DFT results

A free-standing 2D crystal of Ti2S3Se (Cm) (1L) was studied in r2SCAN, where its computed band-gap energy equals 0.67 eV.
LuBiV2O8 (I-4) was studied in AM05 (remark: doubtful: it includes the strain energy of another functional's geometry), where its BiVO4–LuVO4 mixing energy (I41/a endmembers as reference) equals 8.772 meV/atom.
Within LDA, a (110) slab of HfZr2N3 (I4/mmm) (9.2 Å thick layer) is found to have a N(E) within ~0.2 eV of EF of 0.374 states/eV per atom.
A neutral Mo vacancy (site 3 of 4) in Mo4SSe7 (Cm) (24-atom cell, from the pure elements) was studied in LDA (remark: doubtful: it includes the strain energy of another functional's geometry), where its energy of formation equals 5.24 eV.
Within PBE, a (11-20) slab of Li2NbBiO6 (R-3) (5.3 Å thick layer) is found to have an ionization potential (IP) of 6.74 eV.
A free-standing 2D crystal of ZrSnS2Se2 (P2/m) (layer count 2) was studied in LDA (remark: doubtful), where its N(E) within ~0.2 eV of EF equals 0.178 states/eV per atom.
A (11-20) slab of Al2CS (R3m) (10.4 Å thick layer) was studied in r2SCAN+D3(BJ), where its electron affinity (EA) equals 3.66 eV.
Within PBE+D3(BJ), the neutral S self-interstitial (S_i) in TiS2 (P-3m1) (supercell of 27 atoms, under sulfur-rich conditions) is found to have an energy of formation of 2.24 eV.